BaCuCo₂F₈ (P1̄) was studied in r²SCAN+U, where its stiffness coefficient c24 equals 11.1 GPa, its stiffness coefficient c25 equals 2.7 GPa, its stiffness coefficient c26 equals 15.7 GPa, its stiffness coefficient c34 equals 10.0 GPa, its stiffness coefficient c35 equals -1.0 GPa and its stiffness coefficient c36 equals 3.7 GPa.

Ba₂YNbO₆ (Fm3̄m) was studied in r²SCAN shifted to the HSE06 gap, where its zero-frequency electronic refractive index equals 2.05, its high-frequency relative permittivity equals 4.21, its 589 nm refractive index equals 2.10, its Abbe number Vd equals 31, its lowest photon energy with direct absorption coefficient α_dir ≥ 1 μm⁻¹ equals 4.77 eV and its computed blueshift of the absorption onset from the bandgap equals 0.26 eV.

NaTiVO5 (C2/c) was studied in r²SCAN shifted to the HSE06 gap, where its lowest photon energy with direct absorption coefficient α_dir ≥ 1 μm⁻¹ equals 4.08 eV, its computed blueshift of the absorption onset from the bandgap equals 0.23 eV, its lowest photon energy with direct absorption coefficient α_dir ≥ 10 μm⁻¹ equals 4.32 eV, its α at 589 nm (direct transitions only) equals 0.00 per μm and its ideal PCE at 0.5 μm absorber thickness (direct transitions only) equals 0.0 %.

Within r2SCAN, YSbO4 (I41/a) is found to have a computed SOC-corrected minimum direct gap of 3.33 eV.

CeNiSn₃ (Cmmm) was studied in r2SCAN, where its volume per atom equals 24.0 Å³ per atom.

Within HSE06, MnFeNb₄O₁₂ (P2₁) is found to have a largest sphere-integrated Mn moment magnitude of 4.21 μB and a largest sphere-integrated Fe moment magnitude of 3.47 μB.

Within r2SCAN, Mg₅Zn₁₂Al₂ (C2/m) is found to have an average Bader volume per Mg atom of 7.1 Å3, an average Bader volume per Zn atom of 21.3 Å3 and an average Bader volume per Al atom of 13.6 Å3.

Within r2SCAN, SrPdAg (Cmcm) is found to have a PDOS(EF) of strontium 4d orbitals per eV per atom of Sr of 0.37, a PDOS(EF) of palladium 4d orbitals per eV per atom of Pd of 0.11 and a PDOS(EF) of silver 4d orbitals per eV per atom of Ag of 0.047.